Simulation summary

According to r2SCAN, the (10-17) facet of Fe-Zn compound Fe6Zn [R-3m] has a work function φ of 4.8 eV.
According to r2SCAN, the (0001) facet of Ti4VGe3 (titanium vanadium germanide) [P-31m] has a work function φ of 3.4 eV.
According to r2SCAN, the (211) surface of B2 MgAu [Pm-3m] has a work function φ of 3.9 eV.
According to r2SCAN, the (10-11) facet of Mo4N3 (molybdenum nitride) [P63/mmc] has a work function φ of 4.8 eV.
At the r2SCAN level, the (10-11) facet of Ag6CdF12 (silver cadmium fluoride) [R-3] shows a work function φ of 6.6 eV.
According to r2SCAN, the (001) facet of CaRh5As3 (calcium rhodium arsenide) [Cmcm] has a work function φ of 3.5 eV.
At the r2SCAN level, the (211) facet of YTh2Si2 (yttrium thorium silicide) [P4/mbm] shows a work function φ of 3.2 eV.
At the r2SCAN level, the (023) surface of Ti4BN2 [Cmcm] shows a work function φ of 3.6 eV.